DFT results

We ran OFR2 on AlB2 (P6/mmm) and found that its E_form is -0.02 eV atom⁻¹. Experimentally, AlB2 (P6/mmm) has a formation enthalpy of -67 kJ/mol (hexagonal).

We ran SevenNet-l3i5 (machine-learned potential) on ordered CuAl0.5Ga0.5O2 (P2/m) (1/1 SL) and found that its E_form is -1.70 eV atom⁻¹.

We ran PET-MAD-S 1.6 (machine-learned potential) on ScTaN2 (R3m) and found that its E_form is -1.81 eV atom⁻¹.

We ran SevenNet-l3i5 (machine-learned potential) on GaNiAu2 (I4/mmm) (remark: doubtful: it relaxed to a cell whose proportions differ from the given one's by over 8%) and found that its E_form is -0.11 eV atom⁻¹.

We ran PET-OMat-S (machine-learned potential) on D022 Ni3V and found that its E_form is -0.24 eV atom⁻¹.

When Bi2SnAl2 (I4/mmm) is calculated with MS-PBEl (remark: doubtful: it includes the strain energy of another functional's geometry), the E_form is 0.19 eV atom⁻¹.

When Al4Ru6WTi (Pmma) (2/2 SL) is calculated with DFT (r2SCAN), the E_form is -0.69 eV atom⁻¹.

We ran PET-OMAD-S (machine-learned potential) on MgCN2 (R-3m) and found that its E_form is -0.69 eV atom⁻¹. Experimentally, it has a formation enthalpy of -60.3 kcal/mol (298 K).

When In2NiAg (P-6m2) is calculated with optB86b-vdW (remark: doubtful: it includes the strain energy of another functional's geometry), the E_form is 0.06 eV atom⁻¹.

When GaHf2C (R-3m) is calculated with DFT (r2SCAN), the E_form is -0.85 eV atom⁻¹.

We ran DFT (r2SCAN) on RuBC (P2_1/m) (2/2 SL) and found that its E_form is 0.33 eV atom⁻¹.

When PtAg3 (Pm-3m) is calculated with vdW-DF2 (remark: doubtful: it includes the strain energy of another functional's geometry), the E_form is 0.09 eV atom⁻¹.

When Cu6PtNiIr2 (Pm) is calculated with hybrid DFT (HSE06) (remark: doubtful: it includes the strain energy of another functional's geometry), the E_form is 0.02 eV atom⁻¹.

We ran DFT (r2SCAN) on InMg2Pt3 (P4/mmm) and found that its E_form is -0.76 eV atom⁻¹.

We ran DFT (r2SCAN) on Ti2ON (P-62m) (1 + 1 superlattice) and found that its E_form is -2.27 eV atom⁻¹.

When PtRh3 (I4/mmm) is calculated with PET-MAD-S 1.6 (machine-learned potential), the E_form is -0.07 eV atom⁻¹.